r2SCAN run on Sr3In3Al (C2/m) finished: states at the Fermi level per eV per atom of its element (Sr 4d) = 0.53, states at the Fermi level per eV per atom of its element (In 5s) = 0.031, states at the Fermi level per eV per atom of its element (In 5p) = 0.77, states at the Fermi level per eV per atom of its element (Al 3p) = 0.27